compound, symmetry, case, functional, result
In3As2Sb, Cmc21, "(110) surface, 4.3 Å film", DFT (LDA), electron affinity χ 3.57 eV
hexagonal Mg3BN3, -, -, DFT (LDA), calculated largest spacing between adjacent energy levels near the Fermi level 1.340 eV; calculated energy of the lowest unoccupied state relative to the highest occupied state 1.340 eV
Au4Cu2Zn3, C2/m, "(010) surface, 3.8 Å film", DFT-r2SCAN, surface energy γ 1.17 J/m^2
Sn3Ge8C3, Cm, "neutral C vacancy (site 1 of 3), 42-atom cell, from the pure elements", DFT-PBEsol, energy of formation -1.38 eV